We ran DFT (r2SCAN) on YIrIn (space group P-62m) and found that its wavelength of the dip in reflectivity is 540 nm and its dip reflectivity R_dip is 45 %.
We ran r2SCAN+U on BaCr2La2O7 (space group I4/mmm) and found that its shortest Cr–O distance is 1.97 angstrom, its shortest La–O distance is 2.38 angstrom and its shortest Ba–O distance is 2.78 angstrom.
When Hf2MnPt (space group P4/mmm) is calculated with DFT (r2SCAN), the Drude plasma frequency is 5.45 eV, the r.m.s. Fermi speed is 5.00 ×10⁵ m/s, the resistivity–mean free path product (ρλ) is 9.00 ×10⁻¹⁶ Ω m², the min. plasma freq. is 5.01 eV, the Drude plasma energy (maximum over directions) is 6.23 eV and the electrical resistivity times electron mean free path (ρ·λ) for transport along the best axis is 7.05 ×10⁻¹⁶ Ω m².
We ran r2SCAN+rVV10 on Sb4SiTe7 (space group P-3m1) and found that its conduction-band density-of-states effective mass is 1.7 m_0, its effective density of states for electrons at room temperature is 5.5e+19 cm^-3, its E_CB2 − E_CB1 is 0.00 eV, its valence-band hole effective mass is 0.083 m_0, its density-of-states mass m_d* for holes is 0.093 m_0 and its effective density of states in the valence band at room temperature is 7.1e+17 cm^-3.
We ran DFT (r2SCAN) on Ag5AuMg6 (space group Cmmm) and found that its elastic modulus c11 is 136 GPa, its elastic modulus c12 is 21.5 GPa, its elastic modulus c13 is 62.9 GPa, its elastic modulus c22 is 135 GPa, its elastic modulus c23 is 62.1 GPa and its elastic modulus c33 is 99.3 GPa.
When C15H11NO4 (space group P-1) is calculated with r2SCAN+rVV10, the valence-band hole effective mass at an angle of 4° to a is 1.4 m_0 and the hole effective mass along a direction 3° from [01−1] is 5.2 m_0.
We ran DFT (r2SCAN) on Al3Ni2Sr (space group Cmcm) and found that its main component V_zz of the EFG tensor at Sr is -5.05 ×10²¹ V/m², its quadrupole asymmetry parameter for strontium is 0.39, its absolute value of the nuclear quadrupole coupling constant of strontium is 37.2 MHz, its frequency of the uppermost Sr NQR line is 6.13 MHz, its main component V_zz of the EFG tensor at Ni is -2.12 ×10²¹ V/m² and its quadrupole asymmetry parameter for nickel is 0.71.
We ran r2SCAN+U+rVV10 on Br6Cu2Mn (space group C2/c) and found that its shortest Cu–Br distance is 2.39 angstrom and its shortest Mn–Br distance is 2.60 angstrom.
We ran DFT (r2SCAN) on AgHfInMg (space group P4mm) and found that its L* is 80, its redness (a*) is 2, its yellowness (b*) is 0.00 and its CIELAB chroma is 2.
When Cl2F8Sr (space group I422) is calculated with DFT (r2SCAN), the main component V_zz of the EFG tensor at Sr is 2.46 ×10²¹ V/m², the quadrupole asymmetry parameter for strontium is 0.00, the absolute value of the nuclear quadrupole coupling constant of strontium is 18.2 MHz, the frequency of the uppermost Sr NQR line is 3.03 MHz, the main component V_zz of the EFG tensor at Cl is -78.2 ×10²¹ V/m² and the quadrupole asymmetry parameter for chlorine is 0.00.
We ran DFT (r2SCAN) on O6TaTeTl (space group P312) and found that its shortest Te–O distance is 1.94 angstrom, its shortest Ta–O distance is 2.00 angstrom and its shortest Tl–O distance is 2.88 angstrom.
We ran DFT (r2SCAN) on Al2Ge3Y2 (space group C2/m) and found that its number of electrons in occupied 4p states per Ge atom is 3.1 and its mean energy of the filled germanium 4p states measured from the Fermi level is -3.19 eV.
We ran DFT (r2SCAN) on NbO4Y (space group P2/c) and found that its ratio of bulk to shear moduli (K/G) is 2.32, its compressional wave velocity is 6.77 km s⁻¹, its transverse sound velocity is 3.54 km s⁻¹, its Debye sound velocity v_D is 3.96 km s⁻¹, its Debye temperature T_D is 512 K and its lower limit of lattice thermal conductivity is 1.5 W/m·K.
We ran DFT (r2SCAN) on MgZn4Zr (space group P6/mmm) and found that its wavelength of the dip in reflectivity is 470 nm and its dip reflectivity R_dip is 43 %.
When Fr2PuBr6 (space group Fm-3m) is calculated with r2SCAN+U, the convex hull distance ΔE_hull is 0.0 meV atom⁻¹ and the ρ is 5.40 g/cm3.
When Bi2InY (space group P4/mmm) is calculated with r2SCAN+rVV10, the resistivity–mean free path product along the worst axis is 10.9 ×10⁻¹⁶ Ω m².